Calculated properties

| Formula | Case | Theory | Remark | Result |
|---|---|---|---|---|
| m-HfO2 | cobalt interstitial (Co_i), in the lowest-energy configuration along its migration path | DFT-HSE06 | a rival form or path lies close; the supercell may bias an open shell's anisotropy; not checked against measurements | lowest eigenvalue of the elastic dipole tensor in charge state 0 (positive for lattice expansion) 3.0 eV; middle principal value of the elastic dipole tensor P_ij at q = 0 (positive = expands the crystal) 6.0 eV; maximum eigenvalue of the elastic dipole tensor P_ij for q = 0 (positive = expansive) 14.8 eV |
| wurtzite AlN | carbon interstitial (C_i), lowest formation energy configuration for each q | DFT-r2SCAN | not checked against measurements | minimum principal component of the elastic dipole tensor, charge state +2, Fermi level at the valence band maximum (positive for expansion) 8.4 eV; middle eigenvalue of the elastic dipole tensor, charge state +2, E_F at the valence band maximum (positive for lattice expansion) 8.4 eV; largest eigenvalue of the defect force-dipole tensor at charge +2, with the Fermi level at the valence band edge (positive when the defect expands the lattice) 30.6 eV |
| 4H-CSi | sulfur substituting for carbon (S_C), lowest formation energy configuration for each q | DFT-HSE06 | not checked against measurements | minimum principal component of the elastic dipole tensor, charge state +2, Fermi level at the valence band maximum (positive for expansion) 8.0 eV; middle eigenvalue of the elastic dipole tensor, charge state +2, E_F at the valence band maximum (positive for lattice expansion) 16.8 eV; largest eigenvalue of the defect force-dipole tensor at charge +2, with the Fermi level at the valence band edge (positive when the defect expands the lattice) 16.8 eV |
| diamond cubic Si | vacancy–hydrogen defect pair (V_Si–H_i), lowest formation energy configuration for each q | DFT-HSE06 | - | lowest eigenvalue of the elastic dipole tensor in charge state 0 (positive for lattice expansion) -18.9 eV; middle principal value of the elastic dipole tensor P_ij at q = 0 (positive = expands the crystal) -2.0 eV; maximum eigenvalue of the elastic dipole tensor P_ij for q = 0 (positive = expansive) 3.2 eV |